DFT results

When Ti(N(CH3)2)Cl2 adsorbed on Si-terminated C54-TiSi2(111) precovered with 17.6 Si per nm² (A = 1.36 nm²) is calculated with rev-vdW-DF2 (remark: the surface itself rearranges; the layer rearranges into a lower form than its reference; the layer has a lower arrangement that the search missed; the search may have missed a lower arrangement of the layer), the shortest bond from adsorbate Ti to surface Si is 2.60 Å, the shortest bond from adsorbate N to surface Si is 1.84 Å, the Ti-N bond length within the adsorbate is 2.23 Å, the C-N bond length within the adsorbate is 1.49 Å and the longest Ti-Cl bond length within the adsorbate is 2.28 Å.
When Ti(CH3NCH2)(N(CH3)2) adsorbed on Si-terminated TiSi(210) (axes b < c < a) is calculated with rev-vdW-DF2, the shortest bond from adsorbate Ti to surface Si is 2.45 Å, the shortest bond from adsorbate Ti to surface Ti is 2.98 Å, the shortest bond from adsorbate N to surface Ti is 2.12 Å, the longest Ti-C bond length within the adsorbate is 2.50 Å, the longest Ti-N bond length within the adsorbate is 2.10 Å and the longest C-N bond length within the adsorbate is 1.47 Å.